DFT results

Within HSE06, a Br_O center in monoclinic HfO2 (charge +2, spin 1/2, on the O site with 3 Hf at a mean 2.08 Å, about C1 symmetry, nucleus: O with 3 Hf at 2.08 to 2.14 Å, 5.29 Å from the atom with the most spin) (remark: this charge is never the stable one) is found to have a ¹⁷O hyperfine coupling (Axx + Ayy + Azz)/3 of -5.33 MHz, an anisotropic part b of the ¹⁷O hyperfine interaction (A∥ = a_iso + 2b) of -3.85 MHz, a ¹⁷O CQ of 2.28 MHz, an asymmetry of the EFG tensor of 0.35, an integrated spin magnetization in the atom's Voronoi volume of 0.025 electrons and a l = 0 projected spin population in the atom's PAW sphere of 0.001 electrons.